DFT results

[hybrid DFT (HSE06)] Co₆SiSb in P4/mmm, No. 123 (remark: doubtful): calculated VBM–CBM gap = 0.00 eV
[hybrid DFT (HSE06)] KBaBi in P-62m, No. 189: calculated VBM–CBM gap = 0.75 eV
[TASK] W₂Mo₂SeTe₇ in P3m1, No. 156, ε_[1-100] = -1%, uniaxial: calculated VBM–CBM gap = 0.53 eV
[HSE12s] Pt₂Al in Pmma, No. 51, (001) biaxial strain, ε = +3%: calculated VBM–CBM gap = 0.00 eV
[DFT (LDA)] Zn₂HgN₆F₆ in C2/m, No. 12: calculated VBM–CBM gap = 3.17 eV
[hybrid DFT (HSE06)] AuScO₂ in R-3m, No. 166, lattice fixed to that of AgScO₂: calculated VBM–CBM gap = 2.85 eV
[hybrid DFT (HSE06)] TiNbRh₆Pb₄ in Cmmm, No. 65: calculated VBM–CBM gap = 0.00 eV
[hybrid DFT (HSE06)] MgAg₂SiTeSe₃ in P1, No. 1: calculated VBM–CBM gap = 2.05 eV
[hybrid DFT (HSE06)] Sn₄Se₃SC₄N₄F₄ in Pm, No. 6: calculated VBM–CBM gap = 3.31 eV
[hybrid DFT (HSE06)] InAl₃N₂P₂ in Cmm2, No. 35: calculated VBM–CBM gap = 0.00 eV
[optB88-vdW] Ru₅CoNi₂ in I4/mmm, No. 139, at a pressure of 16 GPa: calculated VBM–CBM gap = 0.00 eV
[PBEsol0] Ga4TeSe3 in Cm, +1.6% uniaxial strain along [010]: calculated VBM–CBM gap = 1.96 eV